Crystal, Space group, Case, Theory, Remark, E_vac − E_CBM [eV]
Cs2NbSeCl5(100), "I4mm, #107", 7.3 Å thick layer, GGA-PBEsol, -, 4.45
Na2CdSiSe4(100), "I-4, #82", 16.7 Å thick layer, HSE06, -, 3.35
CdInSbS(11-20), "R3m, #160", 8.8 Å thick layer, HSE06, -, 3.65
digallium pentatelluride, "C2/m, #12", "two-dimensional (2D) nanosheet, 1L", LDA, -, 4.28
cesium tribromide(010), "Pnma, #62", 13.1 Å thick layer, GGA-PBEsol, -, 3.84
YSeF, P63/mmc, "(11-20) surface, 3.9 Å film", rev-vdW-DF2, -, 5.25
ordered Cs1.5Rb0.5NaAs(11-20), "P3m1, #156", 5.4 Å thick layer, HSE06, -, 1.61
ordered In0.5Al0.5Cl3, "C2, #5", "two-dimensional (2D) nanosheet, 1L", r2SCAN+D3(BJ), -, 3.70
TlCl2Br, "Cm, #8", "two-dimensional (2D) nanosheet, 1L", r2SCAN+D3(BJ), doubtful, 5.31
AgCoF4, Cmmm, "(010) surface, 3.6 Å film", HSE06, not the ground state, 5.70
PdSnSe4, -, two-dimensional (2D) nanosheet, EV93, -, 4.60
cadmium iodide, -, "mercury on the cadmium site in a sheet, 1/12 substitution", rev-vdW-DF2, -, 4.64
Ge2Bi2Se5, -, two-dimensional (2D) nanosheet, TASK, -, 4.29
AgCd2GaO4(100), "I-42m, #121", 12.8 Å thick layer, MS-B86bl, -, 6.07
CsSnF2Br(010), "Cm, #8", 3.6 Å thick layer, HSE12s, -, 2.19
YScCSe, R3m, "(11-20) surface, 5.4 Å film", HISS, -, 2.62